[r2SCAN] Ca2YPt (space group Amm2): plasma energy ħω_p = 3.12 eV, Fermi velocity v_F (rms) = 4.39 ×10⁵ m/s, bulk resistivity × electron mean free path = 23.5 ×10⁻¹⁶ Ω m², minimum plasma frequency = 2.30 eV, maximum plasma energy ħω_p = 3.59 eV, ρλ product along the best axis = 19.0 ×10⁻¹⁶ Ω m²
[r2SCAN] Zr3O (space group R-3c): Zr 4d contribution to N(E_F) in states per eV per Zr atom = 0.41, O 2p contribution to N(E_F) in states per eV per O atom = 0.020
[r2SCAN] La2AgAu3Si4 (space group P-4m2): single-crystal elastic constant C11 = 160 GPa, single-crystal elastic constant C12 = 78.4 GPa, single-crystal elastic constant C13 = 91.0 GPa, single-crystal elastic constant C33 = 159 GPa, single-crystal elastic constant C44 = 53.5 GPa, single-crystal elastic constant C66 = 47.6 GPa
[r2SCAN] Al5Pd2La (space group Immm) (remark: metallic, and in good metals electrons carry most of the heat): B/G ratio = 1.86, P-wave velocity V_P = 5.66 km s⁻¹, transverse acoustic velocity = 3.17 km s⁻¹, average elastic wave velocity v_m = 3.52 km s⁻¹, Debye temperature = 396 K, κ_min = 0.95 W/m·K
[r2SCAN] MgZrCu (space group I4mm): single-crystal elastic constant C11 = 113 GPa, single-crystal elastic constant C12 = 59.2 GPa, single-crystal elastic constant C13 = 57.3 GPa, single-crystal elastic constant C33 = 110 GPa, single-crystal elastic constant C44 = 55.7 GPa, single-crystal elastic constant C66 = 41.1 GPa
[r2SCAN] ErYO4H2 (space group Pm): electron DOS effective mass = 0.49 m0, 300 K effective density of conduction-band states N_C = 8.5e+18 per cm³, energy separation between the two lowest conduction bands = 0.48 eV, m_h* = 1.6 m0, valence band DOS mass = 2.4 m0, effective density of states in the valence band at 300 K = 9.4e+19 per cm³
[r2SCAN] ZnIr2Sr2 (space group Immm): average Bader charge of Sr = 1.30 e, average Bader charge of Ir = -1.31 e, average Bader charge of Zn = 0.02 e
[r2SCAN] BaHgGeS4 (space group Ama2): E_g (r2SCAN, no SOC) = 2.30 eV
[r2SCAN] CrDyPrN4 (space group P2_1/m): V_zz(Cr) = 2.67 ×10²¹ V/m², asymmetry parameter η of the Cr EFG tensor = 0.38, absolute value of the nuclear quadrupole coupling constant of chromium = 9.68 MHz, highest zero-field quadrupole resonance frequency of the Cr nuclei = 4.95 MHz
[r2SCAN+rVV10] GdSBr (space group P21/c): electron DOS effective mass = 5.5 m0, 300 K effective density of conduction-band states N_C = 3.2e+20 per cm³, E(next same-spin CB) − E(lowest CB) = 0.04 eV, m_h* = 1.0 m0, valence band DOS mass = 6.2 m0, effective density of states in the valence band at 300 K = 3.9e+20 per cm³
[r2SCAN+rVV10 shifted to the HSE06 gap] GaCuI2Br2 (space group P1): photon energy at which the direct absorption coefficient reaches 1 μm⁻¹ = 3.21 eV, computed offset of the absorption onset above the band gap = 0.06 eV, photon energy at which the direct absorption coefficient reaches 10 μm⁻¹ = 3.51 eV, coefficient of direct absorption for 589 nm light = 0.00 per μm, ideal solar cell efficiency for a 0.5 μm thick absorber with direct absorption only = 2.8 %
[r2SCAN+rVV10] PdK2Po2 (space group Immm): mean Bader basin volume V_Bader of K = 23.2 Å³, mean Bader basin volume V_Bader of Pd = 27.4 Å³, mean Bader basin volume V_Bader of Po = 48.3 Å³